Simulation summary

Within r2SCAN ΔSCF on r2SCAN+rVV10 geometries, an N atom (in C4H10N; bonded to 2 C, and to Si and Ti of the surface) of reacted Ta(NtBu)(NEt2)3 (split into C12H29N3Ta (on Si and Ti) and C4H10N (on Si and Ti)) on clean C54 TiSi2(001) surface (adsorbed at a surface density of 0.64 × 10¹⁴ per cm²) (remark: its lab check passed, but had no case like this; the thin slab distorts; the surface is metastable, as it has a lower form; other products may be lower) is found to have a core-level N 1s binding energy (from the Fermi level, calibrated to one measured line) of 398.62 eV. Within optB88-vdW//r2SCAN+rVV10, the reaction [CH3O3S]* + HfCl4 → Cl* + [CH3O3S]HfCl3 at a full inhibitor layer of methanesulfonic acid (bound by MeSO3H + OH* → CH3SO3* + H2O; 3.4 per nm²) on a-SiO2 with a surface OH coverage of 4.1 per nm² (supercell area of 1.45 nm²) (remark: not checked against measurements; one patch of a glass that a learned potential made; the slab has a lower form) is found to have a transition-state energy (relative to the separated reactants) of -0.02 eV, an activation barrier (from the adsorbed state) of 1.25 eV, a reaction energy (from the separated reactants to the adsorbed products) of -0.80 eV and a reaction energy (from the separated reactants to the separated products) of 0.59 eV. Within LAK on r2SCAN geometries, an O atom (neighbours Ga at 1.98 Å (which has 4 O), Zn at 2.01 Å (4 O), In at 2.09 Å (5 O), Zn at 2.22 Å (5 O); 2.31 Å from the defect) at an O vacancy holding one H (charge -1; as H on metal; the missing O was bonded to 2 In and 1 Ga; nearest metals In at 1.4 Å, In at 2.1 Å, Ga at 2.7 Å, Ga at 3.2 Å and Zn at 3.2 Å) in amorphous InGaZnO4 of low density (5.53 g/cm³) (remark: such values missed their lab check; a learned potential made the glass; it may ionize in a larger cell; metals trap two of the electrons, and in HSE06 such forms are almost never as stable as charge +1; the sign means little, as η is near 1) is found to have a quadrupole coupling C_Q of ¹⁷O of 3.41 MHz and a field-gradient asymmetry η of 0.97. Within r2SCAN+rVV10, Ni-doped tetragonal (P42/nmc) Hf0.5Zr0.5O2 with Ni on 9.38% of cation sites and compensating vacancies on 4.69% of O sites (no applied stress, one SQS realization with cell contents Zr15Hf14Ni3O61) (remark: the tetragonal cell is distorted, and is tetragonal only on average) is found to have a volume per cation site of 32.69 Å³ and a net spin moment of the cell (from a start with parallel spins) of 6 μB. The reaction O-H* + SiH3Me → O-SiH2Me* + H2 (SiH3Me = methylsilane) on a-Al2O3 with a surface OH coverage of 7.2 per nm² (supercell area 1.11 nm², p_gas = 10 Pa) was studied in transition-state theory on rev-vdW-DF2//r2SCAN+rVV10 (remark: this method missed its lab check on sticking probabilities; a higher saddle may lie on the way; one patch of a glass that a learned potential made; other bonds change too; the slab has a lower form), where its log10 of the reverse rate constant in s⁻¹ (250 °C) equals 0.0 and its log10 of the reaction probability per collision (250 °C) equals -8.5. Within r2SCAN on r2SCAN+rVV10 geometries, a surface Ru atom (bonded to 9 Ru, and to Cl and Al of the adsorbate; level with the adsorbate-free surface's top heavy atom) beside reacted AlMeCl2 (split into CH3AlCl (on Ru) and Cl (on Ru)) on uncovered (0001) face of ruthenium (adsorbed at a surface density of 0.99 × 10¹⁴ per cm²) (remark: other products may be lower) is found to have a Bader charge of Ru (ground state) of 0.06 e and a Bader charge of Ru (with the core hole, counting its charge) of -0.22 e. CH3* on Mo(110) with C5H5 preadsorbed at 2.3 nm⁻² (A = 1.75 nm²) was studied in optB88-vdW//rev-vdW-DF2 (remark: the same calculation in rev-vdW-DF2 missed its lab check on clean surfaces; the clean surface's cell may differ in width), where its change in adsorption energy from the clean surface (positive if weaker) equals 0.00 eV. wurtzite-type AlN with calcium substituted on 8.33% and tantalum on 4.17% of the cation sites (no applied stress, one SQS realization with cell contents Al42Ca4Ta2N48) was studied in HSE (remark: the same calculation in r2SCAN+rVV10 missed its lab check), where its electromechanical coupling kt² equals 9.6 %. Within harmonic transition-state theory on rev-vdW-DF2, the reaction AlH(N(CH3)2)* → AlH* + N(CH3)2* on Al-terminated θ-CuAl2(001) (remark: this method missed its lab check on barriers; the surface itself rearranges) is found to have a log10 of the forward rate constant in s⁻¹ (200 °C) of 3.4, a log10 of the forward rate constant in s⁻¹ (300 °C) of 5.2, a log10 of the forward rate constant in s⁻¹ (400 °C) of 6.5 and a log10 of the backward rate constant in s⁻¹ (300 °C, per site at unit coverages) of 7.8. The etch reaction GaF3(s) + HCl(g) → GaF2Cl(g) + HF(g) of GaF3 bulk phase [R-3c] was studied in ωB97M-V//r2SCAN+rVV10 (remark: only r2SCAN+rVV10 has a lab check's verdict), where its overall reaction energy per atom removed equals 2.32 eV. The reaction HfCpCl3 → C5H4Cl3Hf* + H* (by C-H scission; HfCpCl3 = trichloro(cyclopentadienyl)hafnium) at a full inhibitor layer of bis(dimethylamino)dimethylsilane (bound by SiMe2(NMe2)2 → SiC4H12N* + C2H6N*; 1.3 per nm²) on clean (110) facet of W (supercell area 1.48 nm², p_gas = 10 Pa) was studied in transition-state theory on optB88-vdW//r2SCAN+rVV10 (remark: not checked against measurements; the inhibitors move aside, over an unknown barrier; with estimated vibrations), where its Arrhenius activation energy of the reaction from the adsorbed state (250 °C) equals 1.50 eV, its log10 of the rate constant of the reaction from the adsorbed state in s⁻¹ (250 °C) equals -2.2, its log10 of the reverse rate constant in s⁻¹ (250 °C) equals 5.4 and its log10 of the reaction probability per collision (250 °C) equals -14.6. Within r²SCAN, the asymmetric 33.6° grain boundary (-2 -13 5)/(-3 -3 2) (Σ33) in fcc Rh is found to have a radius of the largest interstitial hole, to the nearest nucleus of 2.17 Å. Within LAK on r2SCAN geometries, a Zn atom (bonded to 4 O; 2.57 Å from the defect) at interstitial H (charge +1; as a hydroxyl; nearest metals Ga at 2.5 Å, Zn at 2.6 Å, Zn at 2.6 Å, Ga at 2.7 Å and In at 2.7 Å) in amorphous indium gallium zinc oxide with an atomic ratio of In:Ga:Zn = 1:1:2 (remark: such values missed their lab check; a learned potential made the glass; the sign means little, as η is near 1) is found to have a quadrupole coupling C_Q of ⁶⁷Zn of 12.7 MHz. Within LAK on r2SCAN geometries, a Zn atom (bonded to 4 O at 1.92 to 2.22 Å) in amorphous In-Ga-Zn oxide (In:Ga:Zn = 1:3:2) (defect-free, quenched sample 7) (remark: such values missed their lab check; a learned potential made the glass) is found to have a quadrupole coupling C_Q of ⁶⁷Zn of 36.7 MHz. Within r²SCAN, the Σ67 (337)[1-10] symmetric tilt grain boundary in rock-salt TiN is found to have a shortest N-N distance of 2.43 Å, a shortest N-Ti distance of 1.90 Å and a shortest Ti-Ti distance of 2.79 Å. Within RPBE//rev-vdW-DF2, the surface reaction WF6* + Si* → WF5* + SiF* on the Si-terminated (112) surface of tetragonal WSi2 (remark: DFT didn't follow the whole path) is found to have an activation barrier from the separately adsorbed reactants of 0.99 eV. the gas-phase reaction Al(CH3)2Cl → Al(CH3)Cl + CH3 was studied in ωB97M-V//PBE0-D3(BJ) (remark: not checked against measurements), where its reaction enthalpy at 298 K equals 356.0 kJ/mol. O(C) in rock-salt TaC was studied in RPBE (remark: not checked against measurements), where its relaxation volume equals 2.0 Å³, its slope of the formation energy with tensile biaxial strain in the (001) plane equals -63 meV/% and its slope of the formation energy with tensile strain under uniaxial stress along [100] equals -27 meV/%. Within r2SCAN-D4//ωB97X-D3(BJ), gaseous Nb(NtBu)H3 (name: (tert-butylimido)trihydridoniobium) (remark: not checked against measurements) is found to have a vertical ionization energy of 9.44 eV, an adiabatic ionization energy (the cation is rearranged) of 7.56 eV, a vertical electron affinity of 0.52 eV, an adiabatic electron affinity of 0.97 eV and an anion vertical detachment energy of 1.31 eV. the gas-phase dissociation AlMe(vinyl) → AlMe + C2H3 was studied in ωB97M-V//ωB97X-D3(BJ) (remark: not checked against measurements), where its bond dissociation energy at 0 K equals 2.12 eV. the gas-phase reaction Ge(OiPr)4 → GeH(OiPr)3 + Me2CO was studied in PBE0-D3(BJ) (remark: not checked against measurements), where its reaction enthalpy at 298 K equals 99.3 kJ/mol and its reaction entropy at 298 K and 1 bar equals 198 J/(mol K). Fe(i) in zinc-blende Ge0.5Si0.5 (ordered structure, neutral charge state, 2 unpaired electrons) was studied in PBEsol (partly with r2SCAN force constants) + T-matrix and Boltzmann transport (remark: the same calculation in r2SCAN missed its lab check; leaves out scattering by the defect's spin or reorientation; from a small supercell, whose images affect the defect strongly; the real, disordered material conducts heat much less well), where its lattice thermal conductivity at 300 K (1e17 defects/cm³) equals 109 W/(m K), its lattice thermal conductivity at 300 K (1e18 defects/cm³) equals 108 W/(m K), its lattice thermal conductivity at 300 K (1e19 defects/cm³) equals 99.5 W/(m K), its lattice thermal conductivity at 300 K (1e20 defects/cm³) equals 64.5 W/(m K) and its lattice thermal conductivity at 300 K (1e21 defects/cm³) equals 26.5 W/(m K). Within r2SCAN+rVV10, dicobalt hexacarbonyl tert-butylacetylene adsorbed on Ir(111), with a quarter layer of O in fcc hollows (2×2) (non-dissociative adsorption, θ = 0.98 nm⁻²) (remark: at best metastable, as a reacted form is lower in r2SCAN+rVV10) is found to have a shortest bond from adsorbate C to surface Ir of 2.07 Å, a largest change in Co-C bond length on adsorption of 0.194 Å, a largest change in C-H bond length on adsorption of 0.150 Å and a largest change in C-C bond length on adsorption of 0.035 Å. Within r2SCAN+rVV10, the reaction HCl(g) → HCl(surface, split or whole) on GaN(10-10) (initially clean) + 1.0 HCl(ads) per nm² (cell area 0.99 nm²) (remark: not checked against measurements) is found to have a mean reaction energy (from zero up to this coverage) of -3.15 eV. polar o-HfO2 with 3.12% of the cations replaced by Mg and 1.56% of the O sites left vacant as compensation (ε_biax = +1%, (001) film, one Hf31MgO63 SQS, monodomain, axes: 1 long, 3 along P (P = 0 in fluorite)) was studied in DFT-LDA (remark: not checked against measurements), where its piezoelectric constant e33 equals -1.61 C/m², its piezoelectric constant e31 equals -1.56 C/m², its piezoelectric constant e32 equals -1.40 C/m², its piezoelectric constant e15 equals -0.28 C/m² and its piezoelectric constant e24 equals 0.60 C/m². thermal atomic layer deposition of RhAl from RhCl3, followed by Al(CH3)2Cl and then H2, on the mixed Al/Rh-terminated RhAl(110) surface (doses: 10 Pa for 2 s then 100 Pa for 10 s then 100 Pa for 10 s, with 5 s purges) was studied in a mean-field microkinetic model on r2SCAN+rVV10//rev-vdW-DF2 (worse than guessing on published processes) (remark: this model missed its lab check; growth from the precursor alone may be false; saturation is unsure, as dense layers rebuild the surface; self-limited growth, off the film's composition), where its net Al growth per cycle (100 °C) equals 0.14 atoms/nm² and its net Rh growth per cycle (100 °C) equals 7.0 atoms/nm². anatase TiO2 co-doped with 2 In and 2 Sb on Ti sites per 8 formula units (most stable configuration found, fully relaxed cell, P2221 symmetry) was studied in r2SCAN+rVV10 (remark: not checked against measurements), where its mean bond length of In equals 2.129 Å, its shortest bond of In equals 2.101 Å, its effective coordination number of In equals 6, its largest displacement of In from its ideal site equals 0.03 Å, its mean bond length of Ti equals 1.951 Å and its shortest bond of Ti equals 1.872 Å. Ru in place of one Si atom 1.5 Å below the Si-terminated IrSi(011) surface (axes b < a < c) was studied in rev-vdW-DF2 (remark: a whole plane shifted sideways, so it may depend on the slab's size), where its height of Ru above the clean surface's top atoms equals -1.52 Å, its displacement of Ru from the lattice site equals 0.43 Å, its distance from Ru to the nearest Si equals 2.41 Å, its distance from Ru to the nearest Ir equals 2.49 Å, its Bader charge of Ru equals 0.08 e and its largest displacement of a host atom equals 0.56 Å. The 12 O atoms (those within 4 Å of the defect) at an O vacancy (charge 0; the missing O was bonded to 2 In, 1 Ga and 1 Zn; nearest metals Zn at 1.4 Å, In at 2.3 Å, In at 2.4 Å, Ga at 2.4 Å and Zn at 3.5 Å) in amorphous indium gallium zinc oxide with an atomic ratio of In:Ga:Zn = 2:1:1 was studied in r²SCAN (remark: not checked against measurements; a learned potential made the glass; it may ionize in a larger cell), where its mean initial-state O 1s binding-energy shift (relative to the same atoms without the defect) equals 0.12 eV. Within HSE, the Ga(In)-V(In) associate in bixbyite In2O3 [Ia-3, #206] (charge 0, spin 1/2, on the In site with 6 O at a mean 2.19 Å and the In site with 6 O at a mean 2.19 Å, about C1 symmetry, nucleus: In with 6 O at 2.09 to 2.49 Å, 2.49 Å from the atom with the most spin) is found to have a quadrupole coupling eQVzz/h of ¹¹⁵In of 277 MHz, a field-gradient asymmetry η of 0.27, a net spin on the atom (in its Voronoi cell) of -0.001 electrons, a net s spin on the atom (in its PAW sphere) of -0.001 electrons, a net p spin on the atom (in its PAW sphere) of -0.001 electrons and a net d spin on the atom (in its PAW sphere) of 0.001 electrons. Within LAK on r2SCAN geometries, InGaZnO4 (R3m) with Hf on 25% of the Zn sites (3.1×10²¹ cm⁻³) (crystal with Ga and Zn in separate layers, periodic array of neutral dopants, at the undoped r2SCAN lattice, no spin-orbit coupling) (remark: not checked against measurements) is found to have a number of free electrons per dopant of 2. Within ωB97M-V//ωB97X-D3(BJ), the gas-phase dissociative ionization e⁻ + TiCl(NH3) → TiCl + NH3⁺ + 2 e⁻ (remark: not checked against measurements; a ground state's spin is unsure) is found to have a thermochemical threshold energy at 0 K of 11.14 eV.